Computed values

According to DFT-PBE, monoclinic GaAgSeTe in #9 (-2.4% equibiaxial strain in (001)) has a hole effective mass m<sub>h</sub>* harmonically averaged over directions of 0.113 m₀. At the DFT-PBEsol level, ScBi$_{2}$AlO$_{6}$ in #146 shows a hole effective mass m<sub>h</sub>* harmonically averaged over directions of 1.025 m₀, a modulus of rigidity (Hill average) of 54.79 GPa, a VRH Young's modulus of 146.7 GPa, a C<sub>11</sub> of 267.3 GPa and a C<sub>12</sub> of 147.4 GPa. According to DFT-PBE, rhombohedral Ta<sub>2</sub>AgLiO<sub>6</sub> in #146 (remark: doubtful) has a hole effective mass m<sub>h</sub>* harmonically averaged over directions of 2.030 m₀. At the DFT-PBE level, monoclinic Al<sub>3</sub>GaIn<sub>2</sub>N<sub>6</sub> in #8 (under biaxial strain of -3.6% in the (001) plane, other dimensions fixed) (remark: doubtful) shows a hole effective mass m<sub>h</sub>* harmonically averaged over directions of 1.087 m₀. According to GLLB-SC, MgZnSSe in P3m1 has a hole effective mass m<sub>h</sub>* harmonically averaged over directions of 0.461 m₀. According to PBE+D3(BJ), trigonal SnZrHfS<sub>6</sub> in #156 (+1% equibiaxial strain in (0001)) has a hole effective mass m<sub>h</sub>* harmonically averaged over directions of 0.686 m₀, a strain energy of 1.957 meV atom⁻¹ and a ⟨σ<sub>∥</sub>⟩ (tension positive) of 1.521 GPa. At the rev-vdW-DF2 level, ScSbSeTe2 in Cm shows a hole effective mass m<sub>h</sub>* harmonically averaged over directions of 0.658 m₀. At the DFT-PBE level, orthorhombic carbon dioxide (CO<sub>2</sub>) in #20 (remark: doubtful) shows a hole effective mass m<sub>h</sub>* harmonically averaged over directions of 2.418 m₀. At the r2SCAN+D3(BJ) level, LiMgAlF6 in P312 (remark: doubtful) shows a hole effective mass m<sub>h</sub>* harmonically averaged over directions of 2.394 m₀. At the DFT-PBE level, ScIn2Al2N5 in R3m shows a hole effective mass m<sub>h</sub>* harmonically averaged over directions of 0.621 m₀. According to DFT (LDA), Sc2GaAlO6 in P-6m2 (-2% biaxial strain in the (0001) plane) has a hole effective mass m<sub>h</sub>* harmonically averaged over directions of 1.193 m₀, a strain energy of 10.20 meV atom⁻¹ and a ⟨σ<sub>∥</sub>⟩ (tension positive) of -7.889 GPa. At the DFT-PBEsol level, orthorhombic VPb<sub>2</sub>InO<sub>6</sub> in #38 (lattice parameters set to ScPb<sub>2</sub>VO<sub>6</sub> values) shows a hole effective mass m<sub>h</sub>* harmonically averaged over directions of 0.479 m₀.